Simulation summary

## vacant O site with 2 N occupying 2 adjacent O sites, near the amorphous SiO2/amorphous InGaZnO4 interface, 3.3 Å into the amorphous InGaZnO4 from interface 1
r2SCAN results
remark: one site in one model; shallow levels aren't counted; includes a wider rearrangement of the stack; a more oxidized form may be more stable
stable charge state at the a-InGaZnO4 VBM: 6 e
stable charge state with the Fermi level at the conduction band minimum of a-InGaZnO4: 0.00 e

## N on O's site near the interface of amorphous Al2O3 on amorphous InGaZnO4, 0.6 Å into the amorphous InGaZnO4 from interface 2
TASK results
remark: one site in one model; shallow levels aren't counted; includes a wider rearrangement of the stack; a more oxidized form may be more stable; its depth differs with its charge
stable charge state at the a-InGaZnO4 VBM: 5 e
stable charge state with the Fermi level at the conduction band minimum of a-InGaZnO4: -1 e